According to ωB97M-V//ωB97X-D3(BJ), the gas-phase reaction MoOF4 + cyclo[CH2SiH2CH2SiH2] → MoO(CH2SiH2CH2SiH2F)F3 (second reactant: a molecular model of a carbosilane ring of two Si; surface modeled: a low-k organosilicate) (remark: not checked against measurements; the new group bends back onto the metal, which a surface may not allow) has a ΔGr at 1 bar and 200 °C of -49.4 kJ mol⁻¹, a ΔGr at 1 bar and 300 °C of -33.1 kJ mol⁻¹ and a ΔGr at 1 bar and 400 °C of -16.9 kJ mol⁻¹.
According to ωB97M-V//ωB97X-D3(BJ), the gas-phase oxidative addition RhCl(PF3) + SiH2Cl2 → Rh(SiH2Cl)Cl2(PF3) (remark: this method missed its lab check on transition metals' reaction enthalpies) has a ΔGr at 1 bar and 200 °C of -2.3 kJ mol⁻¹, a ΔGr at 1 bar and 300 °C of 16.9 kJ mol⁻¹ and a ΔGr at 1 bar and 400 °C of 36.0 kJ mol⁻¹.